Simulation summary

Calculations on FeNb2S6 (C2/m, #12) with r2SCAN+rVV10 yield a magnetization M of 0.27 μB per atom.
With GGA-PBEsol, we obtain for the (100) surface of TiNi3Al4 (I4/mmm) (9.7 Å film) a magnetization M of 0.04 μB per atom.
Calculations on the (0 0 1) surface plane of iron monoboride (FeB) (Pnma, #62) (slab thickness = 4.0 Å) with GGA-PBEsol yield a magnetization M of 0.98 μB per atom.
Calculations on ordered Hf0.5Zr0.5CoNiIn (P-4m2, #115) with LDA yield a magnetization M of 0.12 μB per atom.